compound & symmetry & functional & lowest zone-center optical phonon frequency (negative if imaginary) [cm-1] \\
\hline
rhombohedral CdIn4Sb4S & R3m & PBEsol & 23.79 \\